DFT results

methylated amorphous SiO2 with 2.8 Si-CH3/nm² and 1.4 OH/nm² (model of SiOCH), reaction O-[C3H9Si]* + Hf(NMe2)4 → O-Hf(NMe2)3* + [C3H9Si]NMe2 (Hf(NMe2)4 = tetrakis(dimethylamido)hafnium) at a full inhibitor layer of (dimethylamino)trimethylsilane (bound by SiMe3(NMe2) + H* → SiC3H9* + C2H7N; 0.7 per nm²), surface cell area 1.45 nm², p = 10 Pa
functional: transition-state theory on rev-vdW-DF2//r2SCAN+rVV10
remark: not checked against measurements; an unconfirmed saddle; one patch of a glass that a learned potential made; the slab may have a lower form; with estimated vibrations
log10 of the forward rate constant from the adsorbed state (s⁻¹) at 250 °C: -5.2

corundum (Al2O3), point defect S_O, total magnetic moment 1 μB for q = +3 and 0 μB for q = +2, metastable configuration at q = +2
functional: r2SCAN + one-dimensional multiphonon theory with HSE06 coupling
remark: it has rearranged away from the named sites; one charge is never the lowest (negative U); one vibration describes it poorly; the repulsion is overstated; such values missed their lab check badly, and real capture can be far faster
direct MPE hole capture cross section at 300 K (initial charge +2): 2.4e-20 cm²

gaseous HfBr(NMe2)2⁺, singlet, cation of: bromobis(dimethylamido)hafnium
functional: ωB97X-D3(BJ)
d(Hf–Br): 2.458 Å
length of the shortest bond between central Hf and ligand N: 1.949 Å
longest Hf–N distance from the central atom to a ligand: 1.962 Å
smallest Br–Hf–N bond angle: 111 °
maximum Br–Hf–N valence angle: 113 °
N–Hf–N angle: 111 °

CH3C adlayer on the Ni-terminated δ-Ni2Si(100) surface (lattice parameters b < a < c), surface cell area 1.05 nm²
functional: rev-vdW-DF2
remark: not checked against measurements; lies above a mixture of thinner and denser layers in rev-vdW-DF2
mean reaction energy per adsorbate for forming the adlayer from CH4(g) and H2(g), at 3.8 nm⁻²: 2.34 eV
mean reaction energy per adsorbate for forming the adlayer from CH4(g) and H2(g), at 6.7 nm⁻²: 2.41 eV

In-doped, O-deficient tetragonal HfO2 (P42/nmc) with In on 12.5% of cation sites and compensating vacancies on 3.12% of O sites, fully relaxed, single Hf28In4O62 SQS
functional: r2SCAN+rVV10
remark: this method missed its lab check; the tetragonal cell is distorted, and is tetragonal only on average; the cell is held, and may deform if free
mean static dielectric constant at fixed strain: 36.6
lowest principal static dielectric constant at constant strain: 22.0
intermediate principal static dielectric constant at constant strain: 33.3
highest principal static k value at fixed strain: 54.5

gas-phase dissociation GeH(OMe) → Ge(OMe) + H
functional: r2SCAN-D4//ωB97X-D3(BJ)
remark: not checked against measurements
bond dissociation energy at 0 K: 2.83 eV

transformation of surface-bound Ta(CH3O)(NH) into surface-bound Ta(CH3OH)N on the nitrogen-terminated (10-11) face of epsilon-TaN
functional: harmonic transition-state theory on RPBE//rev-vdW-DF2
log10 of the forward rate constant in s⁻¹ at 200 °C: -10.7
log10 of the forward rate constant in s⁻¹ at 300 °C: -6.7
log10 of the forward rate constant in s⁻¹ at 400 °C: -3.8
common logarithm of the rate constant of the back reaction in s⁻¹ at 300 °C: 7.2

Mo(110)-(2×1) with 0.5 ML of O in threefold hollow sites, surface Mo atom (bonded to 2 O and 10 Mo, and to I of the adsorbate; 1.0 Å below the adsorbate-free surface's top heavy atom; one of 2 alike) beside reacted SiH2I2 (split into SiH2 (on O) and 2 × I (on Mo)), coverage 0.89 × 10¹⁴ cm⁻²
functional: RPBE ΔSCF on r2SCAN+rVV10 geometries
remark: its lab check passed, but had no case like this; other products may be lower
binding energy E_b of the molybdenum 3d5/2 level with respect to the Fermi energy after calibration to one experimental line: 228.20 eV
Mo 3d5/2 binding energy shift relative to the substrate peak: 0.30 eV

Al(C2H5) adsorbed on Al/Ni-terminated NiAl(110)
functional: r2SCAN+rVV10//rev-vdW-DF2
remark: the same calculation in rev-vdW-DF2 missed its lab check
formation energy referenced to solid Al and gas-phase CH4 and H2: 0.45 eV

the reaction AlCl3I* → AlCl2I* + Cl* on Al-terminated Al3Ta(110)
functional: rev-vdW-DF2
remark: this method puts whole depositions too far uphill
reaction energy E_rxn, non-interacting separate adsorbates: -0.85 eV

gas-phase dissociation ZnEt(NHMe)⁻ → Zn(NHMe)⁻ + C2H5
functional: ωB97M-V//ωB97X-D3(BJ)
remark: not checked against measurements; the ion is at best metastable
ΔE_diss(0 K): 1.32 eV

amorphous SiO2 with one added Ni atom, total charge -1, E_F halfway between the band edges, sample mean over cells with the metal at each cell's lowest-energy site
functional: DFT-r2SCAN
remark: not checked against measurements; a learned potential made the glass
E_sol (ref. bulk Ni): 4.58 eV
E_sol vs. isolated Ni atom: -0.02 eV